[DFT (PBEsol)] Ga7PAs4Sb2 (space group R3m), on the lattice of In7PAs4Sb2: arithmetic mean of the Voigt and Reuss shear moduli = 25.81 GPa, polycrystalline Young's modulus (Hill) = 53.19 GPa, C11 = 54.12 GPa, C12 = 3.90 GPa, C13 = -0.68 GPa, C33 = 56.68 GPa
[GFN1-xTB (tight binding)] TaNb6 (space group I4/mmm, no. 139): arithmetic mean of the Voigt and Reuss shear moduli = 42.07 GPa, polycrystalline Young's modulus (Hill) = 111.9 GPa, C11 = 156.9 GPa, C12 = 88.32 GPa, C13 = 86.56 GPa, C33 = 153.4 GPa
[PET-OMat-S (machine-learned potential)] Sr3TiFe2O9 (space group P4/mmm): arithmetic mean of the Voigt and Reuss shear moduli = 91.40 GPa, polycrystalline Young's modulus (Hill) = 224.4 GPa, C11 = 258.0 GPa, C12 = 80.09 GPa, C13 = 78.69 GPa, C33 = 245.6 GPa
[DFT (r2SCAN)] Ca3Al3Si2NbO14 (space group P321): arithmetic mean of the Voigt and Reuss shear moduli = 51.12 GPa, polycrystalline Young's modulus (Hill) = 133.3 GPa, C11 = 163.2 GPa, C12 = 74.41 GPa, C13 = 80.49 GPa
[MACE-MPA-0 (machine-learned potential)] magnesium metagermanate (space group Pnma, no. 62), in the unit cell of MgSiO3: arithmetic mean of the Voigt and Reuss shear moduli = 154.2 GPa, polycrystalline Young's modulus (Hill) = 397.4 GPa, VRH Poisson's ratio = 0.288, polycrystalline longitudinal sound velocity = 9.534 km/s, transverse wave speed cT in a polycrystalline solid = 5.201 km/s, ΘD (elastic) = 848.2 K; vs measured: unstrained MgGeO3 (ilmenite structure, R-3): longitudinal speed of sound 7.97 km/s (polycrystal), transverse speed of sound 4.21 km/s (polycrystal)
[MACE-MPA-0 (machine-learned potential)] Zr4N5 (space group C2/m, no. 12): arithmetic mean of the Voigt and Reuss shear moduli = 105.3 GPa, polycrystalline Young's modulus (Hill) = 267.6 GPa, VRH Poisson's ratio = 0.271, polycrystalline longitudinal sound velocity = 7.461 km/s, transverse wave speed cT in a polycrystalline solid = 4.182 km/s, ΘD (elastic) = 584.4 K
[DFT (PBEsol)] ytterbium dibromide (space group Pnnm, no. 58) (remark: 4f levels left out): arithmetic mean of the Voigt and Reuss shear moduli = 12.35 GPa, polycrystalline Young's modulus (Hill) = 31.57 GPa, VRH Poisson's ratio = 0.278, polycrystalline longitudinal sound velocity = 2.588 km/s, transverse wave speed cT in a polycrystalline solid = 1.434 km/s
[PET-OMat-S (machine-learned potential)] SrPdGa (space group P-62m): arithmetic mean of the Voigt and Reuss shear moduli = 12.49 GPa, polycrystalline Young's modulus (Hill) = 34.82 GPa, C11 = 58.93 GPa, C12 = 49.72 GPa, C13 = 51.63 GPa, C33 = 77.61 GPa
[PET-OMat-S (machine-learned potential)] HfMnRhRu (space group P-42m, no. 111): arithmetic mean of the Voigt and Reuss shear moduli = 80.33 GPa, polycrystalline Young's modulus (Hill) = 209.8 GPa, C11 = 267.6 GPa, C12 = 142.4 GPa, C13 = 133.4 GPa, C33 = 265.9 GPa
[PET-OMat-S (machine-learned potential)] CoNiZrSi2 (space group F222, no. 22): arithmetic mean of the Voigt and Reuss shear moduli = 73.63 GPa, polycrystalline Young's modulus (Hill) = 192.5 GPa, VRH Poisson's ratio = 0.307, polycrystalline longitudinal sound velocity = 6.404 km/s, transverse wave speed cT in a polycrystalline solid = 3.379 km/s, ΘD (elastic) = 470.6 K
[SevenNet-0 (machine-learned potential)] Au3Ag (space group I4/mmm, no. 139): arithmetic mean of the Voigt and Reuss shear moduli = 9.75 GPa, polycrystalline Young's modulus (Hill) = 28.50 GPa, C11 = 134.8 GPa, C12 = 117.3 GPa, C13 = 115.2 GPa, C33 = 132.3 GPa
[PET-OMat-S (machine-learned potential)] Ti2Al3Ir3 (space group R-3m, no. 166): arithmetic mean of the Voigt and Reuss shear moduli = 100.5 GPa, polycrystalline Young's modulus (Hill) = 251.6 GPa, C11 = 331.0 GPa, C12 = 91.28 GPa, C13 = 89.07 GPa, C33 = 320.8 GPa